Calculated properties

compound  case  theory  substitution energy [eV]
ordered inverse spinel Mg2O4Ti  Bi at the Ti position, 1 in every 4 substituted  r2SCAN-L  7.89